crystal & symmetry & system & functional & remark & result \\
\hline
NiSi2P3 (100) surface & Imm2 & 3.5 Å film & PBEsol & doubtful & density of states within about 0.2 eV of the Fermi level 0.459 states/eV per atom \\
BaAu2InSn (110) surface & P4/nmm & 7.3 Å film & WC & - & density of states within about 0.2 eV of the Fermi level 0.619 states/eV per atom \\
FeIr5 & Cm & - & HSE12s & - & density of states within about 0.2 eV of the Fermi level 0.631 states/eV per atom; spin polarisation near the Fermi level 4.97 %; largest spin moment on one atom 3.852 μB \\
PtSeTe & P21/m & (010) surface, 9.8 Å film & AM05 & doubtful & density of states within about 0.2 eV of the Fermi level 0.391 states/eV per atom \\